Calculated properties

Pbcn HfO2 (100) slab in vacuum (5 cation layers), Miller indices referred to a 4.9 × 5.7 × 5.2 Å cell, clean surface | HSE06 on r²SCAN+rVV10 geometries (remark: not checked against measurements; it may have no barrier to the lower form; only metastable) | surface energy γ (mean of both faces): 1.9 J m-2 | total energy relative to the bulk m-phase (P21/c): 785.2 meV per cation | absolute difference in E_vac between the top and bottom surfaces: 0.00 eV